the (100) Ga₃Al₂PSb₄ surface in #44 (film thickness 4.2 Å) was studied in PBEsol, where its electron affinity (EA) equals 4.31 eV.

Within PBE, the (112̄0) Ga₂AlAs₃ surface in #156 (film thickness 6.1 Å) is found to have an electron affinity (EA) of 4.79 eV.

Within PBE0@PBE, the (001) trirutile-type MgTa₂O₆ surface (film thickness 9.2 Å) is found to have an electron affinity (EA) of 3.93 eV.

the (112̄0) CaGaGeH surface in #156 (film thickness 4.2 Å) was studied in revPBE, where its electron affinity (EA) equals 3.34 eV.

the (112̄0) w-BN surface (film thickness 10.2 Å) was studied in r²SCAN, where its electron affinity (EA) equals 2.34 eV. Experimentally, BN (cubic, F-43m) has an electron affinity of -0.3 eV.

Within PBE, the (112̄0) Li₂FCl surface in #156 (film thickness 14.2 Å) is found to have an electron affinity (EA) of 1.91 eV.

The (11-20) surface of Pb5S3SeTe in R3m (8.6 Å film) was studied in r²SCAN, where its electron affinity (EA) equals 3.36 eV.

Within SCAN, the (100) Cu₃In₂AlO₆ surface in #12 (film thickness 7.0 Å) is found to have an electron affinity (EA) of 5.51 eV.

Within PBE, the (001) surface of TaMoO4 in P21/c (9.9 Å film) (remark: doubtful: the cells may differ in a second way, such as a distortion that only some of them made, so their differences needn't come from the stated change) is found to have an electron affinity (EA) of 5.21 eV.

Within PBEsol, a (100)-cut slab of In₂AlN₃ (~10 Å thick, indexed on the ordered crystal's axes) is found to have an electron affinity (EA) of 4.49 eV.

A (101) film of HfO2 (about 9 Å thick, with S for the outermost O) was studied in PBE, where its electron affinity (EA) equals 4.78 eV.

The (100) surface of R-Nb2O5 in C2/m (19.4 Å film) was studied in PBE, where its electron affinity (EA) equals 4.39 eV. Experimentally, Nb2O5 (phase not stated) has an electron affinity of 4.25 eV.